Simulation summary

When Sr on Hf's site in monoclinic HfO2 [P21/c] (charge -2, atom: Hf with 7 O at 2.00 to 2.29 Å, 3.3 Å from the defect) is calculated with r2SCAN ΔSCF (remark: such values missed their lab check, which had only other elements; the frozen core may make Hf's shifts 10 to 20% too large), the core-level Hf 4f binding-energy shift (relative to the perfect crystal) is -0.62 eV, the initial-state part of the Hf 4f shift (relative to the perfect crystal) is -0.60 eV and the final-state (screening) part of the Hf 4f shift (relative to the perfect crystal) is -0.02 eV.